First-principles data

Formula & Space group & System & Theory & Remark & Result \\
\hline
Al$_2$Ga$_2$N$_3$P & I$\bar{4}$2m, tetragonal & - & LDA & - & average electron effective mass 0.17 m0 \\
ZnSnO3 & C2/m & - & PBE & - & mean atomic volume 13.3 A^3/atom \\
Pb$_2$Se$_3$Sn & P$\bar{3}$m1, trigonal & neutral Sn vacancy, supercell of 24 atoms & r2SCAN & - & calculated gap between the highest occupied and lowest unoccupied levels 0.000 eV \\
Hg$_2$K(100) slab & Imma, orthorhombic & 7.6 Å thick film & PBEsol & - & DOS within ~0.2 eV of E$_F$ 0.421 states/eV per atom \\
B$_2$V & - & (11$\bar{2}$0) slab, around 8 angstroms thick, outermost vanadium swapped out for tantalum & r2SCAN & - & electron work function 4.54 eV \\
α-GeTe(11$\bar{2}$0) slab & R3m, rhombohedral & 6.3 Å thick film & PW91 & - & ionization potential 4.99 eV \\
Mg$_3$STe$_2$(11$\bar{2}$0) slab & P3m1, trigonal & 10.9 Å thick film & r2SCAN & doubtful: it includes the strain energy of another functional's geometry & E$_{surf}$ 0.35 J/m^2 \\
CdHgS$_2$(11$\bar{2}$0) slab & R3m, rhombohedral & 10.5 Å thick film & PBEsol & - & ionization potential 5.79 eV \\